Q: What does ωB97M-V/SMD//B3LYP-D4 give for the aqueous-phase reaction of OH⁻/N(CH3)4⁺ with the low-k OSG model cluster SiF3–CH3 that breaks the Si–C bond (extra explicit H2O: 3, etchant: 1 mol/L, preassociated, mechanism: associative) (remark: this method missed its lab check; the change with temperature is unreliable)?
A: The Gibbs free energy barrier at 80 °C (largest rise from the reactants or any preceding minimum) is 147.7 kJ mol⁻¹ and the log10 of the pseudo-first-order Eyring rate constant per bond in s⁻¹ at 80 °C and 1 mol/L preassociated etchant is -9.0.

Q: What does ωB97M-V/SMD//B3LYP-D4 give for the aqueous cleavage of the Si-O bond of Si(OH)3-OAl(OH)3⁻ (a cluster model of a silicate of Al) by acid hydrolysis with H3O⁺ (3 additional explicit water molecules, 1 M etchant, associative mechanism) (remark: this method missed its lab check; the change with temperature is unreliable; the metal has fewer neighbors than in many solids, so may react far more easily than its film; the metal may hold too few waters; forms with a further bridge, which can be much lower, were left out)?
A: The Gibbs free energy barrier at 80 °C (largest rise from the reactants or any preceding minimum) is 87.3 kJ mol⁻¹, the log10 k (Eyring, per bond, k in s⁻¹, 80 °C, 1 M etchant) is 0.0, the Gibbs free energy barrier at 160 °C (largest rise from the reactants or any preceding minimum) is 96.8 kJ mol⁻¹ and the log10 k (Eyring, per bond, k in s⁻¹, 160 °C, 1 M etchant) is 1.3.

Task: estimate the ωB97M-V/SMD//B3LYP-D4 result for the aqueous Al(OH)2(H2O)-NHAl(OH)2(H2O) + HCl reaction (Al–N cleavage, AlN cluster model) (route starting with metal binding of the new group, in 1 M pre-associated etchant with 3 extra explicit solvent waters) (remark: this method missed its lab check; the change with temperature is unreliable; the metal has fewer neighbors than in many solids, so may react far more easily than its film; the metal may hold too few waters; ωB97M-V's barriers on metals are below measured ones; forms with a further bridge, which can be much lower, were left out).
Answer: Gibbs free energy barrier at 80 °C (largest rise from the reactants or any preceding minimum) 53.4 kJ mol⁻¹ and log10 of the pseudo-first-order Eyring rate constant per bond in s⁻¹ at 80 °C and 1 mol/L preassociated etchant 5.0

Task: estimate the ωB97M-V/SMD//B3LYP-D4 result for the wet-etch step in which aqueous NH2O⁻ breaks the Si-O bond of the SiO2 cluster model Si(OH)3-OSiH3 (3 additional explicit water molecules, 1 M etchant, associative mechanism) (remark: this method missed its lab check; the change with temperature is unreliable).
Answer: Gibbs free energy barrier at 80 °C (largest rise from the reactants or any preceding minimum) 57.0 kJ mol⁻¹ and log10 k (Eyring, per bond, k in s⁻¹, 80 °C, 1 M etchant) 4.4

Task: estimate the ωB97M-V/SMD//B3LYP-D4 result for the aqueous Y(OH)2(H2O)-OY(OH)2(H2O) + HCl reaction (Y–O cleavage, Y2O3 cluster model) (route starting with metal binding of the new group, in 1 M pre-associated etchant with 3 extra explicit solvent waters) (remark: this method missed its lab check; the change with temperature is unreliable; the metal has fewer neighbors than in many solids, so may react far more easily than its film; the metal may hold too few waters; ωB97M-V's barriers on metals are below measured ones; forms with a further bridge, which can be much lower, were left out).
Answer: Gibbs free energy barrier at 80 °C (largest rise from the reactants or any preceding minimum) 57.1 kJ mol⁻¹ and log10 of the pseudo-first-order Eyring rate constant per bond in s⁻¹ at 80 °C and 1 mol/L preassociated etchant 4.4

Q: What does ωB97M-V/SMD//B3LYP-D4 give for Si–O scission in Si(OH)3-OH(aq) by H3PO4 + H3O⁺ (extra explicit H2O: 3, etchant: 1 mol/L, preassociated, mechanism: associative) (remark: this method missed its lab check; the change with temperature is unreliable)?
A: The Gibbs free energy barrier at 80 °C (largest rise from the reactants or any preceding minimum) is 59.2 kJ mol⁻¹, the log10 of the pseudo-first-order Eyring rate constant per bond in s⁻¹ at 80 °C and 1 mol/L preassociated etchant is 4.1, the Gibbs free energy barrier at 160 °C (largest rise from the reactants or any preceding minimum) is 75.4 kJ mol⁻¹ and the log10 of the pseudo-first-order Eyring rate constant per bond in s⁻¹ at 160 °C and 1 mol/L preassociated etchant is 3.9.

Task: estimate the ωB97M-V/SMD//B3LYP-D4 result for H3O⁺-assisted Si–O bond cleavage by HF in the low-k organosilicate cluster model Si(CH3)3-OH in aqueous solution (explicit solvation by 3 extra waters, 1 molar etchant in preassociated form, direct channel, not via an adduct) (remark: this method missed its lab check; the change with temperature is unreliable).
Answer: Gibbs free energy barrier at 80 °C (largest rise from the reactants or any preceding minimum) 63.0 kJ mol⁻¹ and log10 of the pseudo-first-order Eyring rate constant per bond in s⁻¹ at 80 °C and 1 mol/L preassociated etchant 3.6

Task: estimate the ωB97M-V/SMD//B3LYP-D4 result for HF-assisted hydrolysis of the Si–N bond in the silicon nitride cluster model Si(NH2)3-NHSiH3 in aqueous solution (3 additional explicit water molecules, 1 M etchant, associative mechanism) (remark: this method missed its lab check; the change with temperature is unreliable; ωB97M-V's Si-N barriers are far below those from measured etch rates).
Answer: Gibbs free energy barrier at 80 °C (largest rise from the reactants or any preceding minimum) 37.6 kJ mol⁻¹ and log10 k (Eyring, per bond, k in s⁻¹, 80 °C, 1 M etchant) 7.3